Computed values

Al4TeSe2S, sheet, +6% biaxial strain in its plane
functional: GGA-PBE
remark: doubtful
valence band maximum below the vacuum level: 5.56 eV

monoclinic AlNbO4 (C2/m), +0.5% uniaxial strain along [001]
functional: GGA-PBE
calculated bandgap: 3.58 eV

tetragonal CrB (I41/amd), -1% uniaxial strain along [100]
functional: GGA-PBEsol
remark: doubtful
axial stress under uniaxial loading (tensile positive): -5.294 GPa

Sb2OSe2 (P4/nmm, no. 129), -2% uniaxial strain along [100]
functional: PBE+D3(BJ)
calculated bandgap: 0.00 eV

Co2Ir (I4/mmm, no. 139), at 2.5 GPa
functional: CHGNet 0.3.0 (machine-learned potential)
atomic volume: 11.9 Å³ per atom

Pb3SeTe2 (P-6m2, no. 187)
functional: HSE03
calculated minimum direct band gap: 0.832 eV

Cs2SrZnBr6 (I4/m, no. 87)
functional: GGA-PBE
conduction-band effective mass: 0.35 m0

CrF3 (R-3c, no. 167), spins alternating (0001) planes
functional: PBEsol+U
remark: doubtful: it includes the strain energy of another functional's geometry
total energy with respect to the ferromagnetically initialized calculation: -2.09 meV per Cr atom

Zn4Te3Se (P-43m)
functional: Stillinger-Weber (force field)
isotropic shear modulus μ (Hill approximation): 25.74 GPa
isotropic Young's modulus in the Voigt–Reuss–Hill (VRH) scheme: 68.12 GPa
single-crystal elastic constant C11: 91.30 GPa
single-crystal elastic constant C12: 50.74 GPa
single-crystal elastic constant C44: 30.19 GPa
Poisson's ratio νH in the Hill approximation: 0.323

In4AlSb5 (R3m)
functional: PET-OMat-S (machine-learned potential)
isotropic shear modulus μ (Hill approximation): 17.72 GPa
isotropic Young's modulus in the Voigt–Reuss–Hill (VRH) scheme: 46.49 GPa
single-crystal elastic constant C11: 69.05 GPa
single-crystal elastic constant C12: 30.38 GPa
single-crystal elastic constant C13: 23.88 GPa
single-crystal elastic constant C33: 76.62 GPa

TiMo7 (P2/m, no. 10)
functional: PET-OMAD-S (machine-learned potential)
atomic volume: 15.3 Å³ per atom

WMoS3Te (P3m1, no. 156)
functional: DFT-LDA
remark: doubtful: the gap is so narrow that the bands may be crossed or inverted
calculated bandgap: 0.11 eV

RhCo (P-6m2, no. 187), +1% biaxial strain in the (0001) plane
functional: GGA-PBE
atomic volume: 13.0 Å³ per atom

WMo3Te8 (Imm2, no. 44)
functional: rVV10
longest W–neighbour distance in the first coordination sphere: 2.768 Å

Co4InTl (P-6m2, no. 187)
functional: DFT-LDA
total magnetic moment per atom: 0.62 μB/atom

Ti2N2O (I4/mmm)
functional: MACE-MPA-0 (machine-learned potential)
remark: without LO-TO splitting
maximum zone-center phonon frequency (no LO-TO splitting): 698 cm⁻¹